LDA predicts that the (100) surface of SnSi2 [I-4m2] (4.1 Å film, hydrogen-capped) (remark: doubtful: it includes the strain energy of another functional's geometry) has a surface energy referenced to the bulk and molecular H₂ of 0.179 J m⁻².

rev-vdW-DF2 gives an atomically thin sheet of rhombohedral BiSnSbTe₄ [R3m] (number of layers: 1) a CBM depth below vacuum of 4.48 eV.

r²SCAN+rVV10 predicts that orthorhombic PdSeS [Pca2₁] has a calculated gap between the highest occupied and lowest unoccupied levels of 0.107 eV.

PBE gives a (001) slab of AuCd-type PtMo (9.8 Å thin film) (remark: doubtful: it includes the strain energy of another functional's geometry) a surface energy of 2.18 J m⁻².